Computed values

## corundum (Al2O3), vacancy–gallium defect pair (VAl–GaAl), charge -2, spin 1/2, about C1 symmetry, nucleus: Al with 6 O at 1.83 to 2.00 Å, 2.0 Å from the atom with the most spin
r2SCAN on HSE06 geometries results
e²qQ/h of ²⁷Al: 4.40 MHz
Voronoi atomic spin population ρ: -0.006 electrons

## w-AlN, calcium at the aluminum position (CaAl), charge 0, spin 1/2, about Cs symmetry, nucleus: Al with 4 N at 1.86 to 1.94 Å, 1.94 Å from the atom with the most spin
PBEsol on HSE06 geometries results
e²qQ/h of ²⁷Al: 7.67 MHz
Voronoi atomic spin population ρ: 0.002 electrons